Q³ α-cristobalite SiO2(101) surface (4.9 SiOH nm⁻²), band of the symmetric C-H stretch of CH3 bonded to Si (3 modes per cell) at the reacting site before the step O-SiMe3* + SiH2(NEt2)2 → O-SiH2(NEt2)* + SiMe3(NEt2) (earlier: SiMe3(NMe2) binds at O-H and loses NMe2 as HNMe2), 1.6 nm² per periodic cell | r2SCAN+rVV10 (remark: such values missed their lab check in r2SCAN+rVV10) | harmonic wavenumber (intensity-weighted mean) 3008 cm-1 | anharmonic wavenumber (Morse estimate) 2882 cm-1 | harmonic wavenumber with D in place of H 2162 cm-1